K5LiAs2 (space group P63/mmc); r2SCAN+rVV10; distance to the convex hull: 10 meV atom⁻¹; E$_{coh}$: 2.06 eV atom⁻¹; ρ$_{calc}$: 2.14 g/cm³
Cs3Ba2UTe6 (space group C2/m, monoclinic); r2SCAN+rVV10; minimum U–Te interatomic distance: 3.03 Å; minimum Ba–Te interatomic distance: 3.47 Å; minimum Cs–Te interatomic distance: 3.75 Å
eta-MgZn$_2$ (space group P6$_3$/mmc); r2SCAN meta-GGA; ⟨ε$_2$^inter⟩ (800–2500 nm): 71
Cs2PdI2Br4 (space group I4/mmm, tetragonal); r2SCAN+rVV10; minimum Pd–Br interatomic distance: 2.46 Å; smallest iodine–iodine separation d$_{min}$: 2.88 Å; minimum Cs–Br interatomic distance: 3.75 Å
Fe5Ni3 (space group Fmmm); r2SCAN meta-GGA; average volume per atom: 11.4 Å^3/atom
Cu5In (space group P-62m); r2SCAN meta-GGA; L*: 90; CIELAB a* (+ red, − green): 1; b* coordinate in CIELAB colour space: 18; CIELAB chroma: 18
Mg2VF6 (space group P42/mnm); r2SCAN + SOC; m$_{orb}$(V) for M ∥ c: -0.025 μB; orbital magnetic moment of vanadium with spins along the a axis: -0.026 μB
Y$_3$Au (space group Pnma); r2SCAN meta-GGA; net magnetic moment μ: 0.12 μB per atom